Computed values

* In4SbAs3 in P-43m: MACE-MPA-0 (machine-learned potential) frequency of the highest optical mode at Γ in the computed cell 198.0 1/cm, mixing energy relative to InSb and InAs in the F-43m structure 14.25 meV/atom
* NiZnS4(010) in P21/c, 8.6 Å film: r2SCAN DOS within ~0.2 eV of EF 0.460 states/eV per atom
* rock-salt magnesium oxide, neutral H_i, 32-atom cell, O-rich: r2SCAN formation enthalpy 4.0 eV
* WMo in C2/m, neutral W_Mo (next to 4 Mo and 4 W), 24-atom cell, Mo-rich: PBEsol formation enthalpy 0.0 eV
* MgGeSi2N4 in I-4: LDA E_f -0.9 eV/atom
* Nb2Mo2SSe7 in P3m1, neutral V_Se (site 4 of 7), 36-atom cell: rev-vdW-DF2 DOS within ~0.4 eV of EF 0.374 states/eV per atom
* PdNiSi2 in Pmn21: LDA E_f -0.6 eV/atom
* Al in Fm-3m, (111) surface, 14.0 Å film: PBE specific surface energy 0.8 J/m²; vs experimental value: Al (Fm-3m): mean surface energy = 0.98 J/m² (crystal-vapor)
* InAlAsSb in R3m, Ge_Al, 1 in 7: PET-OMAD-S (machine-learned potential) ΔE_sub 1.1 eV
* Pd2PtCo3O6(100) in C2/m, 4.9 Å film: r2SCAN vacuum work function 4.9 eV
* Ag2LiCl2Br in P3m1: LAK theoretical band gap Eg 2.7 eV
* Zr3SnO8 in R-3: PBEsol (remark: doubtful: the cell and its end members may not have kept one structure) mixing energy relative to SnO2 and ZrO2 in the Pa-3 structure 90.16 meV/atom
* Hf3TaSe7Te in P3m1, neutral V_Se (site 5 of 7), 36-atom cell: PBE DOS within ~0.4 eV of EF 0.412 states/eV per atom
* HfTiC2 in R-3m, (10-10) surface, 3.6 Å film: LDA (remark: doubtful: it includes the strain energy of another functional's geometry) specific surface energy 3.4 J/m²
* Al2AsP in P3m1, (11-20) surface, 3.9 Å film: PBE (remark: doubtful: it includes the strain energy of another functional's geometry) specific surface energy 0.6 J/m²
* FePtPdNi in Pmmm: EAM (force field) bulk modulus B 194 GPa